DFT results

We ran rev-vdW-DF2 on SiH3 adsorbed on Si-terminated IrSi(011) (axes b < a < c) precovered with 5.1 F per nm² (1.57 nm² cell) and found that its shortest bond from adsorbate Si to surface Ir is 2.37 Å, its shortest bond from adsorbate H to surface Ir is 1.69 Å and its longest Si-H bond length within the adsorbate is 1.85 Å.